crystal & symmetry & case & method & remark & result \\
\hline
TiAl & P4/mmm & free-standing 1.28 nm diameter [100] nanowire, indices of the four-atom cell, 32 atoms per repeat, as Al16Ti16 & RPBE on rescaled r²SCAN geometries & this method missed its lab check on elements' work functions & Φ 3.67 eV \\
rhombohedral Bi2Se3 & R-3m & interstitial Ti & r²SCAN+rVV10 with HSE06 band edges & a lower state may be missing; a charge may not be stable; a further charge may be stable; this method missed its lab check & maximum stable charge state, q$_{max}$ 4 e \\
GaN & - & indium–lithium defect pair ($\mathrm{In_{Ga}}$–$\mathrm{Li_{Ga}}$), charge -1, spin 1/2, about Cs symmetry, nucleus: N with 3 Ga at 1.94 Å and 1 Li at 2.36 Å, with the most spin & r²SCAN on HSE06 geometries & in a test radical the isotropic part was over 25% off the all-electron value & ¹⁴N Fermi contact hyperfine constant 49.0 MHz; ¹⁴N anisotropic hyperfine constant b (A∥ = a + 2b) 32.8 MHz \\
joint attack of aqueous H$_3$PO$_4$ and H$_3$O⁺ on cluster-modeled low-k organosilicate (Si(CH$_3$)(OH)$_2$-OSi(OH)$_3$) with Si-O bond rupture & - & 3 extra explicit H2O, [preassociated etchant] = 1 M, associative alternative to the lowest-energy path found & ωB97M-V/C-PCM//B3LYP-D4 & this method missed its lab check & Gibbs free energy of activation ΔG‡ at 25 °C for the greatest climb from the reactants or any previously reached minimum 80.1 kJ mol⁻¹ \\
SiO$_2$(101) (α-cristobalite, 4.9 single silanols/nm²) & - & band of the Si-O stretch of OH bonded to Si (mixed with the bend of OH bonded to Si; motion of the slab's own bonds; the lower in wavenumber of 2 such; one mode per cell) at the reacting site before the step O-MoOCl3* + H2S → O-MoOCl2(SH)* + HCl (earlier: MoOCl4 binds at O-H and loses Cl as HCl), cell area 1.6 nm² & GGA-PBEsol & not checked against measurements; less sure, as it couples to atoms that were held & I$_{IR}$ per cell (E ⊥ surface) 34 km/mol \\
β-Si$_3$N$_4$(0001) with 6.0 × 10¹⁴ NH$_2$/cm² and 6.0 × 10¹⁴ NH/cm² & - & etch step (*N)2(*NH)Si(CF3) + H2O(g) → (*N)2(*NH)Si(OH) + CHF3(g) (H2O replacing CF3), 1.50 nm² surface cell & r²SCAN+rVV10 & - & change in outward dipole moment per cell after the reaction step and removal of any gaseous product, relative to the surface before the step 0.12 e Å \\
Ni3Si & Pm-3m & Bi on Ni's site & r²SCAN & - & net Bader charge of bismuth 0.27 e; magnetic moment on the Bi atom 0 μ_B; relaxation volume 16.4 Å^3; shortest bismuth-nickel distance 2.53 Å; shortest bismuth-silicon distance 2.76 Å \\
amorphous Ga-Zn oxide (Ga:Zn = 2:1) & - & O atom (bonded to 2 Ga and 1 Zn; 2.85 Å from the defect) at interstitial H (charge -1; as a hydroxyl; nearest metals Ga at 2.4 Å, Zn at 2.6 Å, Zn at 2.7 Å, Zn at 3.1 Å and Ga at 3.2 Å) & r²SCAN & such values missed their lab check; a learned potential made the glass; metals trap two of the electrons; the sign means little, as η is near 1 & C_Q (e²qQ/h) of ¹⁷O 4.88 MHz; quadrupolar asymmetry parameter η$_Q$ 0.90 \\
a free-standing (0001) film of 10 cation layers cut from wurtzite (P63mc) ZnO & - & 2×2 cell, with 1 × (O²⁻ added on the positive face and O²⁻ taken off on the negative face) per 36 Å² cell & r²SCAN+rVV10 & not checked against measurements; the relaxation didn't fully converge & mean M–(μ_3-O) bond distance on the face with negative bound charge 1.87 Å; mean net atomic charge from Bader analysis for oxygen bonded to 3 cations on the face at the negative end of the polarisation -1.20 e \\
Y$_2$O$_3$ in the amorphous state & - & reaction Y-O + H2 → Y-H + H-O of one molecule with one Y-O bond, at the bond giving the lowest saddle point located & r²SCAN on r²SCAN+rVV10 geometries & barely checked against measurements; a learned potential made the glass; probably about 0.2 eV too low, to judge by coupled cluster on molecules; the search is unsure in glasses with a metal; the molecule may have easier ways to react; includes the molecule's move from another atom, where it may react more easily & reaction barrier measured from the molecule's most stable state beside the bond 0.09 eV \\
amorphous In-Ga-Zn oxide (In:Ga:Zn = 1:3:2) & - & O atom (neighbours Zn at 1.98 Å (which has 4 O), Zn at 2.02 Å (5 O), Ga at 2.03 Å (5 O), In at 2.07 Å (4 O)), defect-free, quenched sample 7, 1 eV broadening, energy scale calibrated to ZnO's measured peak & r²SCAN with a full core hole & not checked against measurements; a learned potential made the glass & O K-edge XANES peak height (absolute cross section, peak 1 of 4) 0.97 Mb; O K-edge absorption cross section at the 2nd of 4 peaks 0.71 Mb; maximum cross-section of the 3rd of 4 peaks in the O K-edge absorption spectrum 0.69 Mb; oxygen K-edge X-ray absorption cross section at peak 4 of 4 0.62 Mb \\
clean iridium (111) surface & - & ordered monolayer of the thiol C7H8S (R-SH → RS* + ½ H2, R = benzyl), packing density 4.49 molecules/nm², 2 per supercell & BEEF-vdW on rev-vdW-DF2 geometries & this kind of calculation missed its lab check; such changes were mostly too negative & work function shift relative to the uncoated surface -1.86 eV \\
Al vacancy near the interface of pseudomorphic Al$_{0.5}$Ga$_{0.5}$N on GaN(0001) & - & Al$_{0.5}$Ga$_{0.5}$N side, 4.1 Å from interface 1, adjacent GaN (0001) with Ga polarity, 4 N bonded site & r²SCAN & one site in one model; the same calculation in HSE06 missed its lab check & 0/-1 trap level above the GaN valence band edge 0.93 eV; -1/-2 trap level above the GaN valence band edge 1.37 eV; -2/-3 trap level above the GaN valence band edge 1.61 eV \\
clean Cu$_2$O(111) surface & - & surface Cu atom (bonded to 2 O, and to Cl of the adsorbate; 0.5 Å below the adsorbate-free surface's top heavy atom) beside reacted Si2Cl6 (split into Cl4Si2 (on Cu and O) and 2 × Cl (on Cu)), at a coverage of 0.81/nm² & r²SCAN ΔSCF on r²SCAN+rVV10 geometries & its lab check passed, but had no case like this; another termination may be more stable; the surface is metastable, as it has a lower form; other products may be lower; less sure, as electrons probably drifted into a level that the hole pulls down; less sure for a transition metal in a compound & Cu 2p3/2 relative binding energy (substrate line set to zero) -0.49 eV; Cu 2p3/2 core-level shift from the substrate line (final-state part only) 0.08 eV \\
MoSSe bilayer undergoing AbA BcB → AbA CaC interlayer sliding, layers Se-Mo-S (lower) and S-Mo-Se (upper) counted from the bottom & - & under +2% biaxial strain, stacking listed bottom to top, anions in uppercase & optB86b-vdW & not checked against measurements; sensitive to the choice of valence shells & interlayer binding energy per unit area 25.02 meV/Å^2; energy barrier for interlayer sliding 18.04 meV per unit cell; sliding energy barrier per unit area 1.924 meV/Å^2; maximum shear stress along the interlayer sliding path 512 MPa \\
bare Al(111) & - & ordered monolayer of the amine C18H39N (R-NH2 → RNH2*, R = octadecyl), 4.15 molecules per nm², 2 per cell & BEEF-vdW on rev-vdW-DF2 geometries & this kind of calculation missed its lab check; such changes were mostly too negative; a thicker slab binds a little more weakly; its size may be too small, as electrons may leak into the layer & work function shift relative to the uncoated surface -2.47 eV \\